rhombohedral antimony [R-3m, #166] (+1.5% axial strain along [11-20] at fixed cross-section) was studied in LDA, where its calculated electronic band gap equals 0.00 eV. When unstrained Sb (amorphous) is measured, the band gap is 0.1 eV.
ordered Sn0.25Ge0.75 [P-3m1, #164] ((0001) in-plane biaxial strain of +4.5%) was studied in GFN1-xTB (tight binding), where its minimum optical phonon frequency ω_min at the Γ point (imaginary modes negative) equals 33.81 cm^-1.
Within PBEsol, the lead hafnium tin oxide Pb2HfSnO6 [I4/m, #87] is found to have a ρ_calc of 9.901 g/cm^3, a mean nearest-neighbour (NN) spacing of 2.176 Å, an a of 5.729 Å, a c lattice constant of 8.255 Å and an avg. NN distance at the Sn site (6 neighbors) of 2.063 Å.
Within PBE+U, the barium nickel manganese oxide BaNi3Mn4O12 [R-3, #148] is found to have a maximum spin magnetic moment on a single atom of 3.910 Bohr magnetons.
Within MACE-MPA-0 (machine-learned potential), Sr3TiO5 [I4/mcm] is found to have a minimum optical phonon frequency ω_min at the Γ point (imaginary modes negative) of -87.29 cm^-1.
ordered Zr0.5Ti0.5S2 [P-3m1, #164] ((0001) in-plane biaxial strain of +3%) was studied in LDA (remark: without LO-TO splitting), where its top zone-centre optical mode equals 346 cm^-1.
Within MACE-MPA-0 (machine-learned potential), TaNb3AsP3 [Pmm2] is found to have a formation energy from the elements of -0.86 eV per atom.
Within PBE, cadmium orthosilicate [Pbam, #55] is found to have a calculated min. direct gap of 0.954 eV.
manganese(II) bromide [C2/m, #12] (at 1.5 GPa) was studied in PBE, where its total magnetic moment per atom equals 0.00 μB/atom.
Within LAK, MoVS4 [P-3m1] (+1% uniaxial strain along [1-100]) is found to have a mean density of states in a window of roughly ±0.4 eV centred on E_F of 0.129 states/eV per atom, a spin polarisation of the electronic states near the Fermi level of -35.88 % and a maximum spin magnetic moment on a single atom of 0.985 Bohr magnetons.
Within PBEsol, ordered PtGe0.5Si0.5 [Pmn2_1, #31] ((010) plane strained biaxially by +1%, remaining dimensions unchanged) is found to have a mean density of states in a window of roughly ±0.2 eV centred on E_F of 0.256 states/eV per atom.
the yttrium scandium indium nitride YScInN3 [Cmcm, #63] was studied in RPBE (remark: doubtful: it includes the strain energy of another functional's geometry), where its energy per atom referenced to the I4mm atomic arrangement equals 7.056 meV atom⁻¹.